Simulation summary

r2SCAN with spin–orbit coupling gives Hf<sub>2</sub>MnCo<sub>2</sub> (space group Immm, No. 71) a μ<sub>orb</sub> of Hf (spins ∥ [0 −0.40 1]) of -0.018 μ_B, a μ<sub>orb</sub> of Mn (spins ∥ [0 −0.40 1]) of 0.008 μ_B and a μ<sub>orb</sub> of Mn (spins ∥ [0 1 0.19]) of 0.006 μ_B.
r2SCAN with spin–orbit coupling predicts that NiGePoO (space group P4/nmm, No. 129) has an orbital contribution to the Po magnetic moment with spins oriented along the c axis of 0.007 μ_B and a polonium orbital moment m<sub>orb</sub> for S ∥ a of 0.008 μ_B.
r2SCAN with spin–orbit coupling gives RuO2F (space group Pnna) a μ<sub>orb</sub> of Ru (spins ∥ b) of -0.013 μ_B, a μ<sub>orb</sub> of O (spins ∥ b) of 0.001 μ_B, an orbital contribution to the Ru magnetic moment with spins oriented along the c axis of -0.015 μ_B and an orbital contribution to the O magnetic moment with spins oriented along the c axis of -0.003 μ_B.
r2SCAN with spin–orbit coupling predicts that BaRh<sub>2</sub>SnSb (space group P4/nmm, No. 129) has an orbital contribution to the Sb magnetic moment with spins oriented along the c axis of 0.003 μ_B and an antimony orbital moment m<sub>orb</sub> for S ∥ a of 0.002 μ_B.
r2SCAN with spin–orbit coupling gives Na2MnRh2Se6 (space group C2/m) a μ<sub>orb</sub> of Mn (spins ∥ [1 −0.44 0.27]) of 0.026 μ_B, a μ<sub>orb</sub> of Rh (spins ∥ [1 −0.44 0.27]) of 0.004 μ_B, a μ<sub>orb</sub> of Mn (spins ∥ [1 0.69 0.59]) of 0.026 μ_B and a μ<sub>orb</sub> of Rh (spins ∥ [1 0.69 0.59]) of 0.000 μ_B.
r2SCAN with spin–orbit coupling gives Cd<sub>2</sub>MnI<sub>6</sub> (space group P-31m, No. 162) a μ<sub>orb</sub> of Mn (spins ∥ [0.94 0 1]) of 0.026 μ_B and a μ<sub>orb</sub> of Mn (spins ∥ [−0.94 0 1]) of 0.026 μ_B.
r2SCAN with spin–orbit coupling predicts that Sc<sub>2</sub>WFe<sub>3</sub> (space group P6<sub>3</sub>/mmc, No. 194) has an orbital contribution to the Sc magnetic moment with spins oriented along the c axis of -0.014 μ_B and an orbital contribution to the Fe magnetic moment with spins oriented along the c axis of 0.038 μ_B.
r2SCAN with spin–orbit coupling gives MnNiPtAl (space group I-4m2, No. 119) an aluminum orbital moment m<sub>orb</sub> for S ∥ a of -0.004 μ_B.
r2SCAN with spin–orbit coupling predicts that LaCo<sub>5</sub>P<sub>3</sub> (space group Cmcm, No. 63) has a lanthanum orbital moment m<sub>orb</sub> for S ∥ a of -0.007 μ_B and a μ<sub>orb</sub> of La (spins ∥ b) of -0.007 μ_B.
r2SCAN with spin–orbit coupling gives TiFe<sub>4</sub>Al<sub>8</sub> (space group I4/mmm, No. 139) an orbital contribution to the Ti magnetic moment with spins oriented along the c axis of -0.019 μ_B, an orbital contribution to the Fe magnetic moment with spins oriented along the c axis of 0.041 μ_B, a titanium orbital moment m<sub>orb</sub> for S ∥ a of -0.021 μ_B and an iron orbital moment m<sub>orb</sub> for S ∥ a of 0.042 μ_B.
r2SCAN with spin–orbit coupling predicts that Hf<sub>3</sub>Fe<sub>8</sub>Ir (space group R3m, No. 160) has an orbital contribution to the Ir magnetic moment with spins oriented along the c axis of 0.186 μ_B and an iridium orbital moment m<sub>orb</sub> for S ∥ a of 0.165 μ_B.
r2SCAN with spin–orbit coupling predicts that Bi<sub>2</sub>FeInO<sub>6</sub> (space group R3, No. 146) has a μ<sub>orb</sub> of Fe (spins ∥ [0.16 0.29 1]) of 0.017 μ_B and a μ<sub>orb</sub> of Fe (spins ∥ [−0.05 1 −0.03]) of 0.016 μ_B.
r2SCAN with spin–orbit coupling predicts that Sc<sub>2</sub>MnZnC (space group P4/mmm, No. 123) has an orbital contribution to the Mn magnetic moment with spins oriented along the c axis of 0.012 μ_B and a manganese orbital moment m<sub>orb</sub> for S ∥ a of 0.004 μ_B.
r2SCAN with spin–orbit coupling gives MnPd<sub>15</sub>Sb<sub>4</sub> (space group P4/mmm, No. 123) an orbital contribution to the Mn magnetic moment with spins oriented along the c axis of 0.015 μ_B and a manganese orbital moment m<sub>orb</sub> for S ∥ a of 0.015 μ_B.
r2SCAN with spin–orbit coupling predicts that BaY2MnS5 (space group I4/mcm) has an orbital contribution to the Mn magnetic moment with spins oriented along the c axis of 0.006 μ_B and a manganese orbital moment m<sub>orb</sub> for S ∥ a of 0.007 μ_B.
r2SCAN with spin–orbit coupling gives IrPd<sub>4</sub>Pt<sub>4</sub> (space group I4/mmm, No. 139) an orbital contribution to the Ir magnetic moment with spins oriented along the c axis of 0.245 μ_B, an orbital contribution to the Pd magnetic moment with spins oriented along the c axis of 0.006 μ_B, an orbital contribution to the Pt magnetic moment with spins oriented along the c axis of 0.120 μ_B, an iridium orbital moment m<sub>orb</sub> for S ∥ a of 0.162 μ_B, a palladium orbital moment m<sub>orb</sub> for S ∥ a of 0.015 μ_B and a platinum orbital moment m<sub>orb</sub> for S ∥ a of 0.118 μ_B.